Calculated properties

Hf₁₅SiO₃₂ (#1)
functional: r2SCAN shifted to the HSE06 gap
static index of refraction (electronic only): 2.05
ion-clamped dielectric constant: 4.20
refractive index n (λ = 589 nm): 2.08
double refraction at long wavelengths: 0.060
589 nm birefringence: 0.064
Abbe number: 50

KCuRuF₆ (#5), ruthenium-99 Mössbauer spectra
functional: r2SCAN
Ru isomer shift relative to Ru metal: -0.69 mm/s
eQV_zz(Ru): -1.49 mm/s
EFG tensor eigenvalue Vzz for Ru: -19.3 ×10²¹ V/m²
EFG asymmetry parameter η at the Ru site: 0.10

CrFe2 (P-3m1)
functional: r2SCAN
400–700 nm absorption cross section per volume of a sphere in water in the small-particle limit: 8.9 μm²/μm³
700–1350 nm absorption cross section per volume of a sphere in water in the small-particle limit: 4.1 μm²/μm³

LaPd₂Zn (#166)
functional: r2SCAN
electron occupation of the 5d subshell per lanthanum atom: 2.1
centre of gravity of the occupied La 5d states with respect to the Fermi energy: -2.37 eV
electron occupation of the 4f subshell per lanthanum atom: 0.2
centre of gravity of the occupied La 4f states with respect to the Fermi energy: -2.32 eV
electron occupation of the 4d subshell per palladium atom: 9.4
centre of gravity of the occupied Pd 4d states with respect to the Fermi energy: -3.17 eV